Calculated properties

ZnAlAsSe (R3m) | r²SCAN | formation energy per atom -0.74 eV atom⁻¹
Zn2GaAsN4 (I-4) | HSE | formation energy per atom -0.18 eV atom⁻¹
CaRu2Al2B (P4/mmm) | GGA-PBEsol | formation energy per atom -0.47 eV atom⁻¹
NpSn3 (Pm-3m) | r²SCAN | formation energy per atom -0.34 eV atom⁻¹
SrAu3In3 (Pmmn) | r²SCAN+rVV10 | formation energy per atom -0.55 eV atom⁻¹
USc2Ni9 (R-3m) | r²SCAN | formation energy per atom -0.37 eV atom⁻¹
Ba2NiScPO3 (P4/nmm), without spin polarization | r²SCAN | formation energy per atom -2.59 eV atom⁻¹
Ti3PN (Cmcm) | r²SCAN | formation energy per atom -1.55 eV atom⁻¹
Sc6GeSe5 (C2/m) | r²SCAN | formation energy per atom -1.72 eV atom⁻¹
Ba3Er2O5Cl2 (I4/mmm) | r²SCAN | formation energy per atom -3.38 eV atom⁻¹
La2InO2 (I4/mmm) | GGA-PBEsol | formation energy per atom -2.44 eV atom⁻¹
barium zinc niobate (P-3m1) | r²SCAN | formation energy per atom -3.02 eV atom⁻¹
Mo3Mn3B8 (Pmm2) | r²SCAN | formation energy per atom -0.44 eV atom⁻¹
Pt5InSi (P4/mmm) | r²SCAN | formation energy per atom -0.60 eV atom⁻¹
Cs4Na3CaAu8 (Pm) | r²SCAN | formation energy per atom -0.37 eV atom⁻¹
LaCu2O4 (C2/c) | HSE | formation energy per atom -1.68 eV atom⁻¹
SrMgSn (Pnma) | r²SCAN | formation energy per atom -0.67 eV atom⁻¹
SiCCl3F3 (P21/c) | HSE | formation energy per atom -1.64 eV atom⁻¹
K3Ca2F7 (I4/mmm) | r²SCAN+rVV10 | formation energy per atom -3.59 eV atom⁻¹
Cu16Zn7FeSn8Se24S8 (P1) | r²SCAN | formation energy per atom -0.48 eV atom⁻¹
Sc3SbTe3 (I4132) | r²SCAN | formation energy per atom -1.34 eV atom⁻¹
K2Zn2Mo3O12 (P21/c) | r²SCAN+U | formation energy per atom -2.03 eV atom⁻¹
YCoAl2 (Cmcm) | r²SCAN+rVV10 | formation energy per atom -0.49 eV atom⁻¹
LiPt3 (Pm-3m) | r²SCAN | formation energy per atom -0.46 eV atom⁻¹